| Crystal | Theory | Energy from the start [eV] |
|---|---|---|
| Si: the Si(001) surface with 1 B and 2 Si added, structure a95fce | PBEsol | -2.57 |
| HfO2: polar orthorhombic HfO2 with 1 N, 1 Zr and 3 H added, and 1 Hf and 1 O removed, in charge state +2, structure cea280 | PBEsol | -0.30 |